Simulation summary

Zn5Bi (P6/mmm) / r²SCAN / colour CIELAB (L*): 93 / colour CIELAB (a*): -2 / colour CIELAB (b*): 0.00 / colour CIELAB (C*): 2
In5Ir4Pd (#123) / r²SCAN / colour CIELAB (L*): 74 / colour CIELAB (a*): 3 / colour CIELAB (b*): 4 / colour CIELAB (C*): 5
Ga9Ir2Mg3 (#71) / r²SCAN / colour CIELAB (L*): 81 / colour CIELAB (a*): 1 / colour CIELAB (b*): 0.00 / colour CIELAB (C*): 1
ordered Ti2Ga0.5Al0.5 (#12) / r²SCAN / colour CIELAB (L*): 79 / colour CIELAB (a*): 1 / colour CIELAB (b*): 0.00 / colour CIELAB (C*): 1
Ba2Ni2Si (#166) / r2SCAN+rVV10 / colour CIELAB (L*): 73 / colour CIELAB (a*): 2 / colour CIELAB (b*): 1 / colour CIELAB (C*): 2
anti-ThCr2Si2-type BiEr2O2 (#139) / r²SCAN / colour CIELAB (L*): 73 / colour CIELAB (a*): 16 / colour CIELAB (b*): 49 / colour CIELAB (C*): 52
AgPd4Sc (#12) / r²SCAN / colour CIELAB (L*): 80 / colour CIELAB (a*): -1 / colour CIELAB (b*): 1 / colour CIELAB (C*): 2
BaCa4Zn2 (#65) / r²SCAN / colour CIELAB (L*): 83 / colour CIELAB (a*): -1 / colour CIELAB (b*): 12 / colour CIELAB (C*): 12